| compound | space group | method | result |
|---|---|---|---|
| Ba2Au4Zn3Ge | P-4m2 | r²SCAN | main component V$_{zz}$ of the EFG tensor at Ba 1.72 ×10²¹ V/m²; asymmetry parameter of the electric field gradient at Ba 0.47; Ba quadrupolar coupling constant C$_Q$ (absolute value) 9.79 MHz; maximum barium nuclear quadrupole resonance (NQR) frequency 5.07 MHz; main component V$_{zz}$ of the EFG tensor at Ge -4.54 ×10²¹ V/m²; asymmetry parameter of the electric field gradient at Ge 0.00 |
| Al$_3$AuRh$_2$Zr$_3$ | P$\bar{6}$2m | r²SCAN | main component V$_{zz}$ of the EFG tensor at Zr 5.26 ×10²¹ V/m²; asymmetry parameter of the electric field gradient at Zr 0.16; Zr quadrupolar coupling constant C$_Q$ (absolute value) 22.4 MHz; maximum zirconium nuclear quadrupole resonance (NQR) frequency 6.67 MHz; main component V$_{zz}$ of the EFG tensor at Rh 18.6 ×10²¹ V/m²; asymmetry parameter of the electric field gradient at Rh 0.00 |